Simulation summary

According to rev-vdW-DF2, the reaction CH3C(CH2)C(CH3)CH3* → dmbd* + H* on Ru(0001) (dmbd: 2,3-dimethylbutadiene) has a C-H separation at the saddle point for the dissociating bond of 1.34 Å, a TS imaginary mode frequency with a frozen slab (absolute value) of 323 cm⁻¹, a q_ads(TS), net Bader charge of -0.37 e and a zero-point energy correction to the forward activation energy of -0.14 eV. At the rev-vdW-DF2 level, the reaction CH3CH(CH3)O* → CH3C(CH3)O* + H* on Rh(111) shows a C-H separation at the saddle point for the dissociating bond of 1.54 Å, a TS imaginary mode frequency with a frozen slab (absolute value) of 742 cm⁻¹, a q_ads(TS), net Bader charge of -0.32 e and a zero-point energy correction to the forward activation energy of -0.18 eV. According to rev-vdW-DF2, the elementary step CH₂CHCC* + * → CHCHCC* + H* on Mo(110) has a C-H separation at the saddle point for the dissociating bond of 1.62 Å, a TS imaginary mode frequency with a frozen slab (absolute value) of 1010 cm⁻¹, a q_ads(TS), net Bader charge of -1.88 e and a zero-point energy correction to the forward activation energy of -0.15 eV. According to rev-vdW-DF2, cyclo[C(CH₂CH₃)CH₂CH₂CH₂CH₂]* → cyclo[C(CH₂CH₃)CH₂CH₂CH₂CH]* + H* on Si-terminated IrSi(011) (b < a < c) has a C-H separation at the saddle point for the dissociating bond of 1.86 Å, a TS imaginary mode frequency with a frozen slab (absolute value) of 188 cm⁻¹, a q_ads(TS), net Bader charge of -0.25 e and a zero-point energy correction to the forward activation energy of -0.15 eV. According to rev-vdW-DF2, the elementary step Ir(CH₂CHCH₂)₃* + * → Ir(CH₂CHCH₂)₂(CH₂CHCH)* + H* on Ir(211) has a C-H separation at the saddle point for the dissociating bond of 1.54 Å, a TS imaginary mode frequency with a frozen slab (absolute value) of 788 cm⁻¹, a q_ads(TS), net Bader charge of -0.24 e and a zero-point energy correction to the forward activation energy of -0.11 eV. According to rev-vdW-DF2, the reaction CH3C(O)CHC(CH2)O* + O* → CH2C(O)CHC(CH2)O* + OH* on Ni(111) (remark: the barrier may be too low, as DFT didn't follow the whole path) has a C-H separation at the saddle point for the dissociating bond of 1.57 Å, a d(H–O) at the transition state for the incipient bond of 1.11 Å, a TS imaginary mode frequency with a frozen slab (absolute value) of 451 cm⁻¹, a q_ads(TS), net Bader charge of -1.61 e and a zero-point energy correction to the forward activation energy of -0.12 eV. According to rev-vdW-DF2, the reaction Ru(acac)3* → Ru(CH3C(O)CC(CH3)O)(acac)2* + H* on Ru/Si-terminated CsCl-type RuSi(110) (acac: acetylacetonate) (remark: the barrier may be too low, as DFT didn't follow the whole path) has a C-H separation at the saddle point for the dissociating bond of 1.57 Å, a TS imaginary mode frequency with a frozen slab (absolute value) of 607 cm⁻¹, a q_ads(TS), net Bader charge of -0.91 e and a zero-point energy correction to the forward activation energy of -0.17 eV. At the rev-vdW-DF2 level, cyclo[C(CCH)CCHCHCH]* → cyclo[C(CC)CCHCHCH]* + H* on Al/Co-terminated CoAl(110) shows a C-H separation at the saddle point for the dissociating bond of 1.56 Å, a TS imaginary mode frequency with a frozen slab (absolute value) of 842 cm⁻¹, a q_ads(TS), net Bader charge of -1.83 e and a zero-point energy correction to the forward activation energy of -0.15 eV. According to rev-vdW-DF2, the surface reaction CH₃O(ads) → HCHO(ads) + H(ads) on C49-TiSi₂(021) with Si termination (lattice parameters a < c < b) has a C-H separation at the saddle point for the dissociating bond of 1.59 Å, a TS imaginary mode frequency with a frozen slab (absolute value) of 753 cm⁻¹, a q_ads(TS), net Bader charge of -1.44 e and a zero-point energy correction to the forward activation energy of -0.17 eV.